DFT results

rev-vdW-DF2 run on triclinic Cu2S3SeSnZn [P1, No. 1] finished: Cu2ZnSnS4–Cu2ZnSnSe4 mixing energy (I-4 endmembers as reference) = 2.835 meV per atom
rev-vdW-DF2 run on triclinic Cu2SSe3SnZn [P1, No. 1] finished: Cu2ZnSnS4–Cu2ZnSnSe4 mixing energy (I-4 endmembers as reference) = 2.553 meV per atom